Computed values

LDA run on beta-TaNO (space group P21/c), (001) surface, 5.1 Å film finished: E_vac − E_CBM = 5.30 eV
r²SCAN run on chalcopyrite silver selenogallate, (110)-oriented surface, d_slab = 4.2 Å finished: E_vac − E_CBM = 3.62 eV